DFT results

At the r²SCAN with semicore states level, an O atom (bonded to 2 In and 1 Ga at 1.85 to 2.15 Å) in a-InGaZnO₄ at a low density of 5.24 g/cm³ (non-defective cell, melt-quench realization 5) (remark: such values missed their lab check; a learned potential made the glass) shows a NQCC C_Q for ¹⁷O of 3.39 MHz.